Computed values

- Ca₄CoNiO₆ in C2/m: DFT (PBEsol) mean bond length at the Ni site for 4-fold coordination 1.876 angstrom, mean bond length at the Co site for 4-fold coordination 1.861 angstrom
- Ba₃Ni₂RuIr₃As₆ in F222: DFT (r2SCAN) mean bond length at the Ni site for 4-fold coordination 2.412 angstrom
- Cu4MnNiGe2S8 in Amm2: DFT (PBEsol) mean bond length at the Ni site for 4-fold coordination 2.194 angstrom
- Ni5PdSi3 in Amm2: DFT (r2SCAN) mean bond length at the Ni site for 4-fold coordination 2.378 angstrom
- CuNi₃O₄ in Fmmm: DFT (r2SCAN) mean bond length at the Ni site for 4-fold coordination 1.866 angstrom
- Ba₃NiRu₂Ir₃As₆ in F222: DFT (r2SCAN) mean bond length at the Ni site for 4-fold coordination 2.413 angstrom